Calculated properties

Within r²SCAN, of the electrons alone, at long wavelengths, NdAc3Be4O10 (neodymium actinium beryllium oxide) in P1, no. 1 is found to have a double refraction of 0.049 and an index of refraction of 2.013.

Cs3Hf3Ge3SbO16 in R3m was studied in r²SCANh, of the electrons alone, at long wavelengths, where its double refraction equals 0.009 and its index of refraction equals 1.585.

Within r²SCAN, of the electrons alone, at long wavelengths, Zn(OH)2·H2O in R3, no. 146 is found to have a double refraction of 0.006 and an index of refraction of 1.523.

delafossite LuAgO2 in R-3m, no. 166 was studied in r²SCANh, of the electrons alone, at long wavelengths, where its double refraction equals 0.064 and its index of refraction equals 2.124.

Within r²SCANh, of the electrons alone, at long wavelengths, K2CdSiTe4 in I-42m, no. 121 is found to have a double refraction of 0.357 and an index of refraction of 2.395.

Within HSEsol, of the electrons alone, at long wavelengths, AgSi2As3 in Cmc21 is found to have a double refraction of 0.200 and an index of refraction of 3.540.

Within r²SCANh, of the electrons alone, at long wavelengths, NdNbO4 (neodymium niobium oxide) in P2/c, no. 13 is found to have a double refraction of 0.102 and an index of refraction of 2.083.

Within r²SCAN+U, of the electrons alone, at long wavelengths, V2W2O11 (vanadium tungsten oxide) in P-1, no. 2 is found to have a double refraction of 0.447 and an index of refraction of 2.332.

Sr2BeSi2O7 in P-421m, no. 113 was studied in r²SCAN, of the electrons alone, at long wavelengths, where its double refraction equals 0.024 and its index of refraction equals 1.679.

KBaTiTaO6 in R3m was studied in r²SCAN, of the electrons alone, at long wavelengths, where its double refraction equals 0.058 and its index of refraction equals 2.263.

Within r²SCAN, of the electrons alone, at long wavelengths, Si14CP12H4 in Cm is found to have a double refraction of 0.365 and an index of refraction of 2.626.

Within r²SCANh, of the electrons alone, at long wavelengths, SrGa2O4 (strontium gallium oxide) in P21/m, no. 11 is found to have a double refraction of 0.033 and an index of refraction of 1.861.

SrFeP2O7 in P21/c, no. 14 was studied in HSE06, on the structure from r²SCAN+U, of the electrons alone, at long wavelengths, where its double refraction equals 0.010 and its index of refraction equals 1.649.

Li2PdC6 (lithium palladium carbide) in R-3m, no. 166 was studied in HSE06, of the electrons alone, at long wavelengths, where its double refraction equals 0.245 and its index of refraction equals 1.957.

RhTeI in R3m, no. 160 was studied in HSE06+D3, of the electrons alone, at long wavelengths, where its double refraction equals 0.786 and its index of refraction equals 3.464.

TiTaO3N in P21, no. 4 was studied in r²SCANh, of the electrons alone, at long wavelengths, where its double refraction equals 0.223 and its index of refraction equals 2.601.

Within HSEsol, of the electrons alone, at long wavelengths, AgHg3Cl3 (silver mercury chloride) in P4/mmm, no. 123 is found to have a double refraction of 1.365 and an index of refraction of 2.484.

La2HfTiO7 in Ima2 was studied in r²SCAN, of the electrons alone, at long wavelengths, where its double refraction equals 0.011 and its index of refraction equals 2.175.

Ag2CdGeS4 in Pmn21 was studied in r²SCANh, of the electrons alone, at long wavelengths, where its double refraction equals 0.080 and its index of refraction equals 2.404.

Within HSE06, of the electrons alone, at long wavelengths, MgZn2Ti2Nb2O12 in R-3, no. 148 is found to have a double refraction of 0.310 and an index of refraction of 2.135.

rhombohedral HgTiO3 in R3c, no. 161 was studied in r²SCAN, of the electrons alone, at long wavelengths, where its double refraction equals 0.226 and its index of refraction equals 2.640.

Cu(BF4)F in P-1, no. 2 was studied in HSE06, on the structure from r²SCAN+U+rVV10, of the electrons alone, at long wavelengths, where its double refraction equals 0.066 and its index of refraction equals 1.419.

Within r²SCAN, of the electrons alone, at long wavelengths, SrO2 (strontium oxide) in Immm, no. 71 is found to have a double refraction of 0.132 and an index of refraction of 1.724.

NaTiOF3 in P21/c, no. 14 was studied in r²SCANh, of the electrons alone, at long wavelengths, where its double refraction equals 0.304 and its index of refraction equals 1.663.